Simulation summary

With LAK, we obtain for CrClBr2 (C2/m) a total magnetic moment per atom of 0.8 μB/atom.